1. tetragonal Sn1 Ta1 Ti2 (P4/mmm), (110) facet, 9.6 Å film: r²SCAN surface energy 1.7 J/m2
2. orthorhombic Au3 Cu1 (Pmmm), (110) facet, 6.1 Å film: vdW-DF-cx (remark: doubtful: it includes the strain energy of another functional's geometry) surface energy 1.6 J/m2
3. rhombohedral C1 Mg1 N2 (R-3m), (11-20) facet, 8.2 Å film: BLYP (remark: doubtful: it includes the strain energy of another functional's geometry) surface energy 0.5 J/m2
4. ZrPtSi2 (Cmcm), (001) surface, 7.8 Å film: MACE-MPA-0 (machine-learned potential) surface energy 1.5 J/m2
5. tetragonal Mn3 Ni2 (P4/mmm), (001) facet, 7.6 Å film: r²SCAN surface energy 3.1 J/m2
6. tetragonal Ge1 Hf4 Si1 (I422), (100) facet, 6.5 Å film: r²SCAN surface energy 2.7 J/m2
7. tetragonal Cr1 Pt5 (P4/mmm), (110) facet, 3.8 Å film: r²SCAN (remark: doubtful) surface energy 2.1 J/m2
8. orthorhombic Ag1 Co1 F4 (Cmmm), (010) facet, 10.9 Å film: r2SCAN+rVV10 (remark: not the ground state; doubtful: it includes the strain energy of another functional's geometry) surface energy 0.3 J/m2
9. MgIrGe (P4/nmm), (100) surface, 6.1 Å film: PET-OMat-S (machine-learned potential) surface energy 1.2 J/m2
10. monoclinic N2 O1 Zr2 (C2/m), (010) facet, 8.5 Å film: HSE06 surface energy 1.3 J/m2
11. rhombohedral P1 Te1 Y2 (R-3m), (11-20) facet, 8.1 Å film: HSE06 (remark: doubtful: it includes the strain energy of another functional's geometry) surface energy 1.2 J/m2
12. monoclinic Ge2 Hf2 Pt1 (C2/m), (010) facet, 6.1 Å film: r²SCAN surface energy 1.9 J/m2
13. hexagonal Co1 Ni5 (P-6m2), (11-20) facet, 4.9 Å film: MEAM (force field) surface energy 2.0 J/m2
14. NiAl2 (Immm), (100) surface, 4.7 Å film: vdW-DF-cx (remark: doubtful: it includes the strain energy of another functional's geometry) surface energy 1.9 J/m2
15. tetragonal Br1 K3 O1 (P4/mbm), (101) facet, 10.6 Å film: HSE06 surface energy 0.3 J/m2
16. hexagonal Al3 Hf3 Ir1 Si2 (P-62m), (10-10) facet, 22.7 Å film: r2SCAN+D3(BJ) surface energy 1.9 J/m2
17. tetragonal V8 W1 (I4/mmm), (101) facet, 11.3 Å film: HSE06 (remark: doubtful: it includes the strain energy of another functional's geometry) surface energy 2.7 J/m2
18. tetragonal Al5 P2 Sb3 (I-4m2), (100) facet, 6.2 Å film: GGA-PBEsol surface energy 0.7 J/m2
19. orthorhombic Ge2 La1 Ni1 (Cmcm), (001) facet, 4.2 Å film: HSE06 (remark: doubtful: it includes the strain energy of another functional's geometry) surface energy 1.2 J/m2
20. orthorhombic Bi1 In1 Se3 (Pnma), (001) facet, 13.5 Å film: GGA-PBEsol surface energy 0.1 J/m2
21. InAlO3 (R3c), (11-20) surface, 10.3 Å film: r²SCAN surface energy 1.5 J/m2
22. orthorhombic Cd1 S2 Zn1 (Pmc21), (110) facet, 10.2 Å film: N12 (remark: doubtful: it includes the strain energy of another functional's geometry) surface energy 0.3 J/m2
23. HfZr5In6 (Immm), (001) surface, 19.8 Å film: HISS (remark: doubtful: it includes the strain energy of another functional's geometry) surface energy 1.4 J/m2
24. Ir2AuZn3 (P4/mmm), (110) surface, 4.4 Å film: GGA-PBEsol surface energy 1.6 J/m2